According to r²SCAN+rVV10, TaSeS (P3m1) has a calculated density of 7.79 g/cm3, a ΔE vs. competing phases of 29 meV/atom, a cohesive energy of the solid of 5.75 eV atom⁻¹ and a D(E_F) of 0.52 per eV per atom.